Computed values

## Er2Au5F21 [P-1]
r2SCAN results
remark: 4f levels left out
E_hull: 0.0 meV per atom
theoretical density: 6.95 g cm⁻³
energy of formation including the spin-orbit interaction: -2.148 eV/atom

## Mn2AlC [R3m]
r2SCAN results
400–700 nm absorption cross section per volume of a sphere in water in the small-particle limit: 12 μm²/μm³
700–1350 nm absorption cross section per volume of a sphere in water in the small-particle limit: 4.9 μm²/μm³

## barium gallium arsenide BaGaAs [P3m1, no. 156]
r2SCAN+rVV10 results
formation energy per atom: -0.89 eV/atom

## yttrium zirconium copper silicide Y2ZrCu4Si4 [Immm, no. 71]
r2SCAN results
real permittivity ε′ at 633 nm: 9.2
imaginary permittivity ε″ at 633 nm: 18